Calculated properties

Formula & Space group & Case & Theory & Shortest N-Hf distance [Å] & Distance of N from the nearest ideal Hf site [Å] & Length of N's hop [Å] \\
\hline
Hf & P6$_3$/mmc & nitrogen hopping between interstitial positions, at the top of the highest barrier on the 3D diffusion pathway, 3 Hf neighboring N & r²SCAN & 1.99 & 1.78 & 2.23 \\